{"compound": "Cu3Sn", "space_group": "P63/mmc", "system": "(0001) surface, ending in Cu3Sn over Cu3Sn", "method": "r²SCAN", "outward relaxation of surface Cu atoms relative to the slab center [Å]": -0.05, "outward relaxation of surface Sn atoms relative to the slab center [Å]": 0.24}
{"compound": "potassium silver selenide (KAgSe)", "space_group": "P4/nmm", "system": "(100) surface plane, outermost layer KAgSe, subsurface KAgSe, from the bulk band edges", "method": "r2SCAN+rVV10", "electron affinity [eV]": 3.04}
{"compound": "BaCuSeF", "space_group": "P4/nmm", "system": "F vacancy", "method": "DD-RSH-CAM", "ε(+/0) − Ev [eV]": 2.27, "donor ionization energy (+/0) [eV]": 1.15}
{"compound": "rhombohedral copper scandium oxide", "system": "interstitial oxygen (Oᵢ)", "method": "r2SCAN with HSE06 band edges", "ε(+/0) − Ev [eV]": 0.65, "donor ionization energy (+/0) [eV]": 2.94, "acceptor ionization energy (0/−) [eV]": 1.75, "Ec − ε(0/−) [eV]": 1.84, "ε(−/2−) − Ev [eV]": 2.30, "Ec − ε(−/2−) [eV]": 1.30}
{"compound": "scheelite SrWO4", "space_group": "I41/a", "system": "Nd on Sr's site", "method": "r2SCAN with HSE06 band edges", "remark": "further charges may be stable", "zero-phonon line energy E_ZPL for capture of a hole by the defect with charge 0 [eV]": 4.65, "lattice reorganization energy λ (h⁺ capture, initial q = 0) [eV]": 1.03, "average phonon energy for hole capture in charge state 0 [meV]": 79, "lower-bound estimate of the Huang–Rhys parameter S for hole trapping in charge state 0": 13.1, "classical barrier ΔEb for non-radiative hole capture in the 0 charge state [eV]": 3.16, "Eem (radiative h⁺ capture, initial charge 0) [eV]": 3.62}
{"compound": "monoclinic zirconium dioxide", "space_group": "P2₁/c", "system": "complex formed by a carbon-for-oxygen substitution and a fluorine interstitial (C(O)–Fᵢ)", "method": "HSE06", "remark": "C_O–F_i(+3) can rearrange into a lower defect; C_O–F_i can rearrange into a lower defect; F_i can rearrange into a lower defect", "E_bind for EF at midgap (positive = bound) [eV]": 2.41}
{"compound": "fluoborite (Mg₃(BO₃)F₃)", "system": "oxygen-site vacancy (V(O))", "method": "r2SCAN with HSE06 band edges", "remark": "further charges may be stable", "ε(2+/+) − Ev [eV]": 3.39, "Ec − ε(2+/+) [eV]": 4.20, "ε(+/0) − Ev [eV]": 3.95, "donor ionization energy (+/0) [eV]": 3.64, "acceptor ionization energy (0/−) [eV]": 6.94, "Ec − ε(0/−) [eV]": 0.65}
{"compound": "silicon", "system": "complex formed by substitutional arsenic and a fluorine interstitial (As(Si)–Fᵢ)", "method": "HSE06", "ε(2+/0) − Ev [eV]": 0.26, "Ec − ε(2+/0) [eV]": 0.89}